Computed values

formula; system; method; remark; result
surface-hydroxylated m-ZrO2(001) (7.5 OH_br/nm²); "surface Zr atom (bonded to 6 O, and to N of the adsorbate; 1.0 Å below the adsorbate-free surface's top heavy atom) beside the adsorbed product of the step O-H* + ZrCp(NMe2)3 → O-Zr(C5H5)(NMe2)2* + HNMe2, coverage 0.93 per nm²"; r2SCAN ΔSCF on r2SCAN+rVV10 geometries; "its lab check passed, but had no case like this; the product may have lower forms; less sure for a transition metal in a compound"; "Zr 3d5/2 core-level shift with respect to the substrate line -0.09 eV; Zr 3d5/2 BE shift from the substrate line (initial-state part only) -0.08 eV; ΔBE_final(Zr 3d5/2) vs. substrate peak -0.01 eV"
a-InGaZnO (In:Ga:Zn = 10:1:1); "O atom (bonded to 3 In; 3.99 Å from the defect) at an O vacancy (charge +2; the missing O was bonded to 2 In and 1 Zn; nearest metals Zn at 2.2 Å, In at 2.3 Å, In at 2.9 Å, Ga at 3.0 Å and In at 3.6 Å)"; HSE06 on r2SCAN geometries; "such values missed their lab check; a learned potential made the glass"; C_Q (e²qQ/h) of ¹⁷O 4.44 MHz